Simulation summary

pristine tetragonal SrTiO$_3$(001) with SrO termination, etch step *OH + *OH → *O + H2O(g) (H2O forming from OH and a neighbouring OH; once the site has reacted with 2 HF), 1.21 nm^2 surface supercell by ωB97M-V//r2SCAN+rVV10 (remark: not checked against measurements; a better way to the gas may need less) => desorption energy of the volatile product 1.08 eV
β-Si$_3$N$_4$(0001) surface with 6.0 NH$_2$/nm² and 6.0 NH/nm², reaction N-H* + Ti(NMe2)4 → N-Ti(NMe2)3* + HNMe2 (first ligand exchange), periodic surface cell, 1.50 nm² by HSE06-D3(BJ)//r2SCAN+rVV10 (remark: not checked against measurements; includes a rearrangement after desorption) => desorption energy of the gas-phase product -0.38 eV
α-cristobalite SiO2(101) with 4.9 single silanols per nm², etch step (*O)3Si(CF3) + HF(g) + H2O(g) → (*O)2SiF(CF3) + *OH + H2O(g) (HF breaking the Si-O back bond, with H2O as the proton's relay), 1.63 nm² cell by r2SCAN+rVV10 (remark: not checked against measurements; a better way to the gas may need less; the product is barely a minimum) => desorption energy E$_{des}$ of the volatile product 0.69 eV
fluorinated (-111) surface of monoclinic ZrO$_2$ with 18.0 F atoms per nm², ligand transfer F* + BCl3 → Cl* + BFCl2, which hands Cl to a top Zr atom (originally bonded to 5 F and 3 O), 1.33 nm^2 surface supercell by RPBE//r2SCAN+rVV10 (remark: not checked against measurements; includes a rearrangement after desorption; the starting site has a lower form; the surface is metastable, as it has a lower form) => desorption energy of the volatile product -1.46 eV